Computed values

- CH3C(CH2)CH3 adsorbed on Al-terminated Al3Ti(110): optB88-vdW//rev-vdW-DF2 (remark: the same calculation in rev-vdW-DF2 missed its lab check on binding energies) harmonic free energy of adsorption at 10 Pa (200 °C) 0.58 eV, harmonic free energy of adsorption at 10 Pa (300 °C) 0.81 eV, harmonic free energy of adsorption at 10 Pa (400 °C) 1.04 eV
- AlF on Mo(111): RPBE//rev-vdW-DF2 (remark: the same calculation in rev-vdW-DF2 missed its lab check on binding energies) harmonic free energy of adsorption at 10 Pa (200 °C) -1.51 eV, harmonic free energy of adsorption at 10 Pa (300 °C) -1.26 eV, harmonic free energy of adsorption at 10 Pa (400 °C) -1.03 eV